First-principles data

Calculations on an O vacancy near the interface of SiO2 on relaxed Si0.25Ge0.75(001) (1.4 Å into the amorphous SiO2 from interface 1, total charge 0, reaction: Si-Si + H2 → Si-H + H-Si) with r2SCAN+rVV10 (remark: one path at one site in one model; not checked against measurements) yield an energy of the transition state relative to the neutral site alone and H2 in the gas of 2.48 eV.